Calculated properties

Compound; Space group; System; Theory; Remark; Result
YScGe2; Pmc21; (110) surface, 9.4 Å film; r²SCAN; -; near-Fermi-level density of states (DOS, window half-width ≈ 0.2 eV) 0.409 states/eV per atom
(001) PtPd8 surface; I4/mmm; 3.9 Å film; HSE06; -; near-Fermi-level density of states (DOS, window half-width ≈ 0.2 eV) 1.044 states/eV per atom
PdAuIn2; P-3m1; -; r²SCAN; -; "near-Fermi-level density of states (DOS, window half-width ≈ 0.2 eV) 0.403 states/eV per atom; mean Fermi speed 9.524 10⁵ m/s"
(110) Cd4SnS5 surface; I4/mmm; 10.9 Å film; PBEsol; -; near-Fermi-level density of states (DOS, window half-width ≈ 0.2 eV) 0.138 states/eV per atom
(10-10) Mg3Y2Au4 surface; P-3m1; 8.2 Å film; r2SCAN+SOC; doubtful; near-Fermi-level density of states (DOS, window half-width ≈ 0.2 eV) 0.518 states/eV per atom
(100) Mn3Ga2Al2 surface; C2/m; 12.1 Å film; N12; -; "near-Fermi-level density of states (DOS, window half-width ≈ 0.2 eV) 0.708 states/eV per atom; spin polarization near E_F -15.54 %; largest single-site spin moment (m_max) 3.043 Bohr magnetons"
(110) MnP-type PdGe surface; Pnma; 6.1 Å film; PBEsol; -; near-Fermi-level density of states (DOS, window half-width ≈ 0.2 eV) 0.466 states/eV per atom
(11-20) SrAg2Zn surface; R3m; 4.5 Å film; MS-B86bl; -; near-Fermi-level density of states (DOS, window half-width ≈ 0.2 eV) 0.322 states/eV per atom
(101) Nb5Ga3 surface; I4/mcm; 9.0 Å film; PBEsol; -; near-Fermi-level density of states (DOS, window half-width ≈ 0.2 eV) 0.902 states/eV per atom
Mg3AuAg2; P4/mmm; -; r2SCAN+rVV10; -; near-Fermi-level density of states (DOS, window half-width ≈ 0.2 eV) 0.279 states/eV per atom
NiZnAs; P4/nmm; -; PBEsol; -; "near-Fermi-level density of states (DOS, window half-width ≈ 0.2 eV) 0.444 states/eV per atom; arithmetic mean of the Voigt and Reuss shear moduli 47.54 GPa; aggregate Young's modulus Y (VRH) 125.9 GPa; elastic stiffness coefficient c11 181.3 GPa; elastic stiffness coefficient c12 73.51 GPa; elastic stiffness coefficient c13 84.51 GPa"
IrTe5; C2/m; -; r2SCAN+SOC; -; near-Fermi-level density of states (DOS, window half-width ≈ 0.2 eV) 0.458 states/eV per atom
(10-10) LuRe2 surface; P63/mmc; 4.6 Å film; HSE06; -; near-Fermi-level density of states (DOS, window half-width ≈ 0.2 eV) 0.641 states/eV per atom
Cr2SbTe6; P-31m; -; LDA+SOC; not the ground state; "near-Fermi-level density of states (DOS, window half-width ≈ 0.2 eV) 0.471 states/eV per atom; largest single-site spin moment (m_max) 2.537 Bohr magnetons; maximum absolute site-resolved orbital moment m_orb 0.022 Bohr magnetons"
(101) CsCo2S2 surface; I4/mmm; 10.7 Å film; r²SCAN; -; "near-Fermi-level density of states (DOS, window half-width ≈ 0.2 eV) 0.249 states/eV per atom; spin polarization near E_F -66.49 %; largest single-site spin moment (m_max) 2.213 Bohr magnetons"
ScGe; -; film with its surfaces parallel to the (001) planes, about 10 Å thick, with Lu for the outermost Sc; r²SCAN; -; near-Fermi-level density of states (DOS, window half-width ≈ 0.2 eV) 0.634 states/eV per atom
TaCo6Si6; P6/mmm; (10-11) surface, 7.3 Å film; HISS; -; near-Fermi-level density of states (DOS, window half-width ≈ 0.2 eV) 0.329 states/eV per atom
Nb4W3; -; film with its surfaces parallel to the (0001) planes, about 13 Å thick ({111} on the underlying cubic axes), with Cr for the outermost W; vdW-DF-cx; doubtful; near-Fermi-level density of states (DOS, window half-width ≈ 0.2 eV) 0.922 states/eV per atom
La3Ag2Al4; -; film with its surfaces parallel to the (001) planes, about 8 Å thick (on the ordered crystal's own axes), with In for the outermost Al; GAM; -; near-Fermi-level density of states (DOS, window half-width ≈ 0.2 eV) 0.781 states/eV per atom
PdAuAgIn; I-4m2; -; rVV10; -; "near-Fermi-level density of states (DOS, window half-width ≈ 0.2 eV) 0.382 states/eV per atom; mean Fermi speed 9.553 10⁵ m/s"
(11-20) La2AgIn3 surface; P3m1; 4.9 Å film; r2SCAN+SOC; -; near-Fermi-level density of states (DOS, window half-width ≈ 0.2 eV) 1.002 states/eV per atom
(11-20) ZrNiGe surface; P63mc; 6.1 Å film; TASK; -; near-Fermi-level density of states (DOS, window half-width ≈ 0.2 eV) 0.943 states/eV per atom
(10-11) Cu3Ge surface; P63/mmc; 12.2 Å film; HSE06; -; near-Fermi-level density of states (DOS, window half-width ≈ 0.2 eV) 0.230 states/eV per atom
(110) AuCu surface; Pm-3m; 6.5 Å film; rev-vdW-DF2; doubtful; near-Fermi-level density of states (DOS, window half-width ≈ 0.2 eV) 0.312 states/eV per atom